trirutile-type lithium hexafluorogermanate / SCAN+rVV10 / calculated largest energy gap near the Fermi level: 7.076 eV / calculated gap between the highest occupied and lowest unoccupied levels: 7.076 eV
SrCaIn2Al2Te5Se3 (space group P1, No. 1) / DFT (PBEsol) / effective mass of electrons: 0.21 m_e
SrPtCuAl5 (space group Imm2), neutral Al-on-Pt antisite, 32-atom cell, from the pure elements / PET-OMat-S (machine-learned potential) / defect formation enthalpy ΔHf: 2.89 eV
Hf3Zr2Mn(100) slab (space group Cmmm, No. 65), 9.7 Å thick layer / r²SCAN+rVV10 (remark: doubtful: it includes the strain energy of another functional's geometry) / surface formation energy: 1.99 J/m²
MgNbPd6 (space group P4/mmm, No. 123), scandium replacing niobium, 1/4 substitution / HSE06 hybrid DFT / substitutional energy: -1.36 eV
Au3Ag4In5 (space group Cm), Cd substituting for In (next to 4 Ag, 2 Au and 3 In), 1 in 15 / r2SCAN meta-GGA / substitutional energy: -0.01 eV
Nb2WCo4Cu (space group Pmmm, No. 47) / DFT (PBEsol) / average DOS within approximately ±0.4 eV of the Fermi level: 0.900 states/eV per atom
Ca2RhAgN (space group P4/mmm, No. 123) / DFT (PBEsol) / bulk modulus: 83 GPa